formula	system	functional	remark	result
a free-standing (101) film of 6 cation layers cut from tetragonal (P42/nmc) Hf0.5Zr0.5O2	indexed on a 3.6 × 3.6 × 5.2 Å cell, Hf and Zr in alternate planes, bare, doped with 1 Be for Hf and 1 O vacancy per 45 Å² cell, dopants in the middle layers	r2SCAN on r2SCAN+rVV10 geometries	not checked against measurements; the doped film is only metastable; includes a rearrangement of a face	solution energy per Be, taking up wurtzite BeO and giving off monoclinic HfO<sub>2</sub> 2.347 eV per Be; absolute difference in vacuum-level step between the doped and undoped films 0.35 eV
free-standing (110)-cut membrane of rutile-structured TiO<sub>2</sub> (P42/mnm) comprising 6 cationic layers	2×1 in-plane supercell, bare slab, 1 Be replacing Ti plus 1 O vacancy in a 38 Å² cell, dopants in the film's middle layers	one-shot HSE06 on r2SCAN+rVV10 orbitals and geometries	not checked against measurements	solution energy (taking up wurtzite BeO and giving off rutile TiO2) 1.810 eV per Be